According to HISS, arsenic vacancy near the interface of (110)-oriented GaAs with HfO2 (7.1 Å into the GaAs from interface 1, the upper (110) face of GaAs against HfO2, at a site bonded to 4 Ga, Fermi level at the VBM of GaAs, against grey As) (remark: one site in one model; not checked against measurements) has a defect formation energy in charge state +3 of 2.99 eV, a defect formation energy in charge state +2 of 3.25 eV, a defect formation energy in charge state +1 of 3.20 eV, a defect formation energy in charge state 0 of 4.18 eV and a defect formation energy in charge state -1 of 5.06 eV.